{"compound": "gas-phase dissociation Ga(NEt2)3⁻ → Ga(NEt2)2 + NEt2⁻", "method": "ωB97M-V//ωB97X-D3(BJ)", "remark": "not checked against measurements", "E_diss at 0 K [eV]": 2.52}
{"compound": "aqueous conversion of [HfF2(H2O)6]²⁺ (dodecahedral, singlet) to [HfF2(H2O)5]²⁺ (capped trigonal prismatic, singlet)", "system": "balanced by liquid water", "method": "PBE0-D3(BJ)/SMD//B3LYP-D4 with no outer waters", "remark": "not checked against measurements", "ΔG⦵ at 25 °C [kJ mol⁻¹]": -1.0}
{"compound": "bare (001) face of TiSi2 in the C54 structure (Strukturbericht notation)", "system": "reaction Ru(tmm)(CO)3 → Ru(tmm)(CO)2* + CO* (Ru(tmm)(CO)3 = tricarbonyl(trimethylenemethane)ruthenium) at a full inhibitor layer of butanethiol (bound by BuSH → C4H9S* + H*; 5.1 per nm²), less one molecule per cell,, 1.57 nm² cell, gas at 10 Pa", "method": "transition-state theory on r2SCAN+rVV10", "remark": "not checked against measurements; from a constrained structure, not a true saddle; the slab has a lower form; with estimated vibrations", "log10 of the forward prefactor in s⁻¹ at 250 °C, with the adsorbed state as the initial state": 11.4, "log k (base 10, k in s⁻¹) for the surface reaction from the adsorbed state at 250 °C": -2.6}
{"compound": "the gas-phase ion-pair formation e⁻ + HfCp(NMe2)2 → Hf(NMe2)2⁺ + Cp⁻ + e⁻", "method": "PBE0-D3(BJ)//ωB97X-D3(BJ)", "remark": "not checked against measurements", "reaction threshold energy from thermochemistry at 0 K [eV]": 8.12}
{"compound": "pristine Pt(111)", "system": "MoCl5 adsorbed on a full inhibitor layer of (dimethylamino)trimethylsilane (bound by SiMe3(NMe2) → SiC5H14N* + ½ H2; 1.8 per nm²), 1.67 nm² cell", "method": "transition-state theory on r2SCAN+rVV10", "remark": "not checked against measurements; the inhibitors move aside, over an unknown barrier; with estimated vibrations", "molecular desorption activation energy from the local Arrhenius slope at 400 °C [eV]": 2.06, "log10 of the prefactor of molecular desorption in s⁻¹ at 400 °C": 18.2, "log10 of the rate constant for non-dissociative desorption in s⁻¹ at 250 °C": -1.7, "log10 of the rate constant for non-dissociative desorption in s⁻¹ at 400 °C": 2.7, "log10 of the rate constant for non-dissociative desorption in s⁻¹ at 550 °C": 5.5}
{"compound": "Mo(110)-(2×1)-O (θ = 1/2, 3-fold hollow sites)", "system": "surface O atom (bonded to 3 Mo, and to Si of the adsorbate; 0.1 Å above the adsorbate-free surface's top heavy atom) beside intact adsorbed SiMe2(NMe2)2, coverage 0.89 per nm²", "method": "PBEsol ΔSCF on r2SCAN+rVV10 geometries", "remark": "its lab check passed, but had no case like this", "O 1s core-level binding energy (CLBE, Fermi-level reference, aligned to one measured peak) [eV]": 531.12}
{"compound": "fluorinated monoclinic ZrO2(-111) with a surface F density of 18.0 × 10¹⁴ cm⁻²", "system": "surface Zr atom (bonded to 5 F and 3 O; 1.8 Å below the surface's top heavy atom; one of 3 alike)", "method": "r2SCAN ΔSCF on r2SCAN+rVV10 geometries", "remark": "its lab check passed, but had no case like this; the surface is metastable, as it has a lower form; less sure for a transition metal in a compound", "ΔE_B(Zr 3d5/2) relative to the substrate line [eV]": 0.88, "Zr 3d5/2 BE shift from the substrate line (initial-state part only) [eV]": 0.40, "relaxation contribution to the Zr 3d5/2 chemical shift with respect to the substrate peak [eV]": 0.48}
{"compound": "Al(111)/w-Al0.67Sc0.33N(0001)/Al(111) capacitor in short circuit", "system": "8 cation planes thick, ordered alloy with zigzag chains of the rarer cation, fcc Al strained to fit the film, abrupt single-domain model, with 1 N added for each outermost cation at its top interface, polarized away from the top interface", "method": "LDA on r2SCAN+rVV10 geometries", "remark": "not checked against measurements; an electrode reconstructed", "electric field in the film perpendicular to the interfaces (positive in the polarisation direction) [MV/cm]": -2.5}
{"compound": "5-layer stack of MoS2 in AbA CaC BcB CbC BcB stacking", "system": "sites lettered from the bottom, anions in capitals", "method": "optB86b-vdW", "remark": "not checked against measurements", "theoretical E_gap [eV]": 0.95}
{"compound": "a-InGaO (In:Ga = 1:5)", "system": "O atom (bonded to 1 In and 2 Ga; 2.64 Å from the defect) at an O vacancy holding one H (charge -1; as H on metal; the missing O was bonded to 3 Ga; nearest metals Ga at 1.6 Å, In at 1.8 Å, Ga at 2.1 Å, Ga at 3.1 Å and Ga at 3.4 Å)", "method": "HSE06 on r2SCAN geometries", "remark": "such values missed their lab check; a learned potential made the glass; metals trap two of the electrons, and in HSE06 such forms are almost never as stable as charge +1; the sign means little, as η is near 1", "¹⁷O quadrupolar coupling constant C_Q [MHz]": -5.56}
{"compound": "HfBr4 adsorbed on amorphous Al2O3 with 7.2 OH per nm²", "system": "coverage 0.90 per nm², intact", "method": "r2SCAN+rVV10", "remark": "one small patch, and a learned potential made the glass; the surface is metastable, as it has a lower form; a bond of the surface opens", "Bader charge on the adsorbate (net, positive for electron loss) [e]": -0.12, "vacuum-level change caused by the adsorbate [eV]": 1.56}
{"compound": "a-SiO2 (4.1 OH/nm²)", "system": "(1-ethyl-1,4-cyclohexadiene)(ethylbenzene)ruthenium adsorbed on a full inhibitor layer of trimethoxy(propyl)silane (bound by Si(nPr)(OMe)3 + H* → SiC5H13O2* + CH4O; 2.8 per nm²), 1.45 nm² cell, gas at 10 Pa", "method": "transition-state theory on rev-vdW-DF2//r2SCAN+rVV10", "remark": "not checked against measurements; crowded by its periodic images; one patch of a glass that a learned potential made; the slab has a lower form; with estimated vibrations", "log10 of the equilibrium fractional coverage of the molecular (non-dissociated) precursor state at 250 °C, ignoring its reactions": -10.5}
{"compound": "aqueous conversion of [Ge(C2H2O3)(OH)2(H2O)] (trigonal bipyramidal, singlet, ligand bound by 1 alcohol O and 1 carboxyl O) to [Ge(C2H3O3)(OH)3(H2O)] (trigonal bipyramidal, singlet, ligand bound by 1 carboxyl O, protonated at alcohol O)", "system": "balanced by liquid water; ligand, in any protonation state: glycolate", "method": "LC-ωPBE-D3(BJ)/SMD//B3LYP-D4 with no outer waters", "remark": "not checked against measurements", "ΔG⦵ at 25 °C [kJ mol⁻¹]": 27.1}
{"compound": "amorphous Ta2O5 with 4.7 OH per nm²", "system": "reaction O-H* + MoO2Cl2 → O-MoO2Cl* + HCl at a full inhibitor layer of aniline (bound by aniline + OH* → C6H6N* + H2O; 3.9 per nm²), less one molecule per cell,, 1.27 nm² cell, gas at 10 Pa", "method": "transition-state theory on rev-vdW-DF2//r2SCAN+rVV10", "remark": "not checked against measurements; one patch of a glass that a learned potential made; the slab has a lower form; with estimated vibrations", "Arrhenius E_a of the reaction from the adsorbed state at 400 °C [eV]": 0.62, "log k (base 10, k in s⁻¹) for the surface reaction from the adsorbed state at 400 °C": 8.5, "base-10 logarithm of the reverse rate coefficient in s⁻¹ at 400 °C": 10.1, "base-10 logarithm of the reactive sticking coefficient, 400 °C": -5.8}
{"compound": "diamond-cubic Ge (Fd-3m) with 3.12% of its atoms replaced by P (1.4×10²¹ cm⁻³)", "system": "periodic array of neutral dopants, at the undoped r2SCAN lattice, no spin-orbit coupling, conduction band edge taken at L", "method": "HSE06 on r2SCAN geometries", "remark": "this method missed its lab check; the sampled k-points may miss some valleys", "optical (conductivity) effective mass of electrons [m_e]": 0.206, "ω_p (unscreened) [eV]": 3.03}
{"compound": "one As atom filling a monovacancy 2.5 Å beneath the Cu(110) surface", "method": "RPBE on rescaled rev-vdW-DF2 geometries", "remark": "the same calculation in rev-vdW-DF2 missed its lab check on pure metals", "ΔE_sub (As from AsH3(g) − 3/2 H2(g), Cu to Cu(s)) [eV]": -0.02, "segregation energy ΔE_seg referenced to a like site 3.7 Å beneath the surface (negative values favour this site) [eV]": 0.05}
{"compound": "Al(CH3)F(a) → Al(CH3)(a) + F(a) on the Rh(211) facet", "method": "r2SCAN+rVV10//rev-vdW-DF2", "remark": "the same calculation in rev-vdW-DF2 missed its lab check; the slab's lower magnetic state isn't used", "forward barrier E_a,fwd, referenced to the adsorbed reactant [eV]": 0.76}
{"compound": "Ti-doped m-HfO2 (P21/c), 12.5 cat% Ti", "system": "clamped to the polar phase's (001) plane at +2% biaxial strain, in its own lowest orientation, one quasi-random Hf28Ti4O64 cell", "method": "r2SCAN+rVV10", "density [g/cm3]": 9.544, "effective phonon frequency of the polar modes [1/cm]": 335}
{"compound": "bare rutile SnO2(110)", "system": "ordered monolayer of the thiol C4H10S (R-SH → RS* + H*, R = butyl, H* on a surface anion), 4.66 molecules per nm², 2 per cell", "method": "rev-vdW-DF2", "remark": "this kind of calculation missed its lab check; sensitive to the slab's thickness; such tilts were far too large; the slab's gap closes, so charge may pass between its sides", "mean tilt angle θ of the tails relative to the surface normal [°]": 20.5}
{"compound": "polar orthorhombic (Pca21) HfO2 with Al on 6.25% of the cation sites and Ta on 6.25% of the cation sites", "system": "stress-free, one quasi-random Hf28Al2Ta2O64 cell, uniform polarization reversal with oxygen crossing the cation planes, through Pbcm", "method": "r2SCAN+rVV10", "remark": "this method missed its lab check; real films switch at far lower fields", "theoretical intrinsic coercivity from the steepest slope of the polarization-reversal path, forward [MV/cm]": 16.3, "intrinsic switching field from the maximum slope of the energy path, backward [MV/cm]": 16.6}
{"compound": "amorphous Si3N4 with 4.3 NH2 and 4.3 NH per nm²", "system": "Ga atom (bonded to 3 C, and to N of the surface) of intact adsorbed GaEt3, coverage 0.86 per nm²", "method": "r2SCAN on r2SCAN+rVV10 geometries", "remark": "one small patch, and a learned potential made the glass; the surface is metastable, as it has a lower form", "net Bader charge of the gallium atom in the ground state [e]": 1.29, "final-state partial charge on Ga from Bader analysis, including the charge of the core hole [e]": 1.53, "ΔN_Bader of the adsorbate (core-hole state minus ground state, overestimates charge transfer)": 0.17}
{"compound": "hydroxylated monoclinic HfO2(-111), with 2.3 terminal OH and 2.3 bridging OH per nm², after adsorbing 4.6 HF per nm²", "system": "1.31 nm² cell", "method": "HSE06//r2SCAN+rVV10", "remark": "a rebuilt layer, which a real surface needn't reach", "change in vacuum level on surface modification, aligned to the potential in the slab interior [eV]": -0.47}
{"compound": "B1 MgO", "system": "vacancy-vacancy pair (V_O–V_O), charge +1, spin 1/2, about D2h symmetry, nucleus: Mg with 5 O at 2.03 to 2.10 Å, with the most spin, mean of 4 alike", "method": "HSE06", "C_Q(²⁵Mg) [MHz]": 4.81, "quadrupolar asymmetry parameter η_Q": 0.02, "∫(ρ↑ − ρ↓) dV over the atom's Voronoi cell [electrons]": 0.097, "PAW-sphere s spin population of the atom [electrons]": 0.005, "p-orbital spin population in the atom's PAW sphere [electrons]": 0.006, "d-projected spin magnetization within the atom's PAW sphere [electrons]": 0.003}
{"compound": "hydroxylated hexagonal La2O3(0001), with 10.0 OH per nm²", "system": "Hf atom (in C6H18HfN3; bonded to 3 N, and to 3 O of the surface) of the adsorbed product of the step O-H* + Hf(NMe2)4 → O-Hf(NMe2)3* + HNMe2, coverage 0.83 per nm²", "method": "r2SCAN ΔSCF on r2SCAN+rVV10 geometries", "remark": "its lab check passed, but had no case like this; one of several forms of this termination; the surface is metastable, as it has a lower form; its calibration, in a metal, may not carry over; the product may have lower forms; a little less sure, as it converged slowly; less sure for a transition metal in a compound", "Hf 4f7/2 XPS binding energy referred to the vacuum level of the surface before adsorption and calibrated to a single measured peak [eV]": 18.67}
{"compound": "pristine Ru(0001)", "system": "reaction Ru(EtCp)2 → C14H17Ru* + H* (by C-H scission; Ru(EtCp)2 = bis(ethylcyclopentadienyl)ruthenium) at a full inhibitor layer of trimethylamine (bound by NMe3 → C3H8N* + ½ H2; 3.2 per nm²), less one molecule per cell,, 1.57 nm² cell, gas at 10 Pa", "method": "transition-state theory on rev-vdW-DF2//r2SCAN+rVV10", "remark": "not checked against measurements; with estimated vibrations", "Arrhenius E_a of the reaction from the adsorbed state at 250 °C [eV]": 0.17, "log k (base 10, k in s⁻¹) for the surface reaction from the adsorbed state at 250 °C": 11.2, "base-10 logarithm of the reverse rate coefficient in s⁻¹ at 250 °C": 8.3, "base-10 logarithm of the reactive sticking coefficient, 250 °C": -0.4}
{"compound": "diamond-cubic Si (Fd-3m) with 3.12% of its atoms replaced by Tl (1.5×10²¹ cm⁻³)", "system": "periodic array of neutral dopants, at the undoped r2SCAN lattice, site symmetry -43m", "method": "r2SCAN", "remark": "not checked against measurements", "mean Tl nearest-neighbour bond length [Å]": 2.536, "Tl offset from the regular lattice position [Å]": 0.00, "average nearest-neighbor distance of the replaced atom in the undoped crystal [Å]": 2.357}
{"compound": "gas-phase reaction GeH4 → GeH3 + H", "method": "a collision-limit estimate on ωB97M-V//PBE0-D3(BJ)", "remark": "not checked against measurements", "upper-bound log10 k(p→∞) at 200 °C, with k in s⁻¹": -21.4, "upper-bound log10 k(p→∞) at 300 °C, with k in s⁻¹": -14.7, "upper-bound log10 k(p→∞) at 400 °C, with k in s⁻¹": -9.9}
{"compound": "InGaZnO4 (space group R3m) doped with 3.1×10²¹ cm⁻³ Zr on 25% of the Zn sites", "system": "crystal with Ga and Zn in separate layers, periodic array of neutral dopants, at the undoped r2SCAN lattice, no spin-orbit coupling", "method": "HSE06 on r2SCAN geometries", "remark": "not checked against measurements", "energy shift of the bottom of the conduction band on doping, with the cores of the host atoms lined up [eV]": -0.560, "Bloch spectral weight of the CB edge [%]": 95, "zirconium character of the conduction band edge [%]": 1.6}
{"compound": "polar Pca2₁ phase of ZrO2 with 3.12 cat.% Sr and compensating vacancies on 1.56% of O sites", "system": "(001) film at -1% biaxial strain, one quasi-random Zr31SrO63 cell, uniform polarization reversal with the polar and spacer layers swapping roles", "method": "LDA", "remark": "not checked against measurements", "polarisation switching barrier [meV per formula unit]": 44.1, "energy of the switched state relative to the initial state, with the dopant sites unchanged [meV per formula unit]": 25.2, "spontaneous polarization P_s (half the switched charge along c) [μC/cm²]": 53.7}
{"compound": "clean GaN(10-10)", "system": "C atom (bonded to H and 2 C; one of 5 alike) of intact adsorbed aniline, coverage 1.01 per nm²", "method": "r2SCAN ΔSCF on r2SCAN+rVV10 geometries", "remark": "its lab check passed, but had no case like this", "C 1s XPS binding energy referred to the vacuum level of the surface before adsorption and calibrated to a single measured peak [eV]": 290.22}
{"compound": "IrAl", "space_group": "Pm-3m", "system": "freestanding nanowire (growth direction [110], diameter 0.57 nm), 8 atoms per repeat, as Al4Ir4", "method": "PBEsol on rescaled r2SCAN geometries", "remark": "this method missed its lab check on elements' work functions; counted from a Fermi level inside its gap", "work function [eV]": 4.63}
{"compound": "gas-phase reaction ZrI(NMe2)3 → Zr(NMe2)3 + I", "method": "ωB97M-V//PBE0-D3(BJ)", "remark": "not checked against measurements", "bond dissociation enthalpy at 298 K [kJ mol⁻¹]": 382.0, "ΔG (298 K, 1 bar) [kJ mol⁻¹]": 341, "ΔG (500 K, 1 bar) [kJ mol⁻¹]": 312, "ΔG (700 K, 1 bar) [kJ mol⁻¹]": 282}